DFT results

Q: What does PBEsol give for In8HgZnSb8Se2 (Cm)?
A: The energy of mixing from HgIn4Sb4Se and ZnIn4Sb4Se in the R3m structure is -3.206 meV/atom.